When a N dopant on an O site neighboring a Ca dopant on an Y site in bixbyite Y2O3 (+2 charge state, total spin 1, Y site with 6 bonds to O averaging 2.28 Å, approximate point group C1) is calculated with PBEsol on HSE06 geometries, the net spin magnetization summed over all Ca sites is 0.03 electrons, the net spin magnetization summed over all N sites is 1.22 electrons, the net spin magnetization summed over all O sites is 0.69 electrons and the net spin magnetization summed over all Y sites is 0.06 electrons. When a Cl dopant on an O site neighboring a Ca dopant on a Ga site in β-Ga2O3 (q = +1, S = 1/2, O site (3 Ga neighbors, d_avg = 1.91 Å) and Ga site (6 O neighbors, d_avg = 2.00 Å), point group ~C1) is calculated with DD-PBE0 on HSE06 geometries, the net spin magnetization summed over all Ca sites is 0.00 electrons, the net spin magnetization summed over all Cl sites is 0.00 electrons, the net spin magnetization summed over all Ga sites is -0.01 electrons and the net spin magnetization summed over all O sites is 1.02 electrons. When the H interstitial neighboring a Ca dopant on a Ga site in wurtzite GaN (charge state +1, total spin 1/2, approximate point group C1) is calculated with PBEsol on HSE06 geometries, the net spin magnetization summed over all Ca sites is 0.03 electrons, the net spin magnetization summed over all Ga sites is 0.00 electrons, the net spin magnetization summed over all H sites is 0.00 electrons and the net spin magnetization summed over all N sites is 0.97 electrons.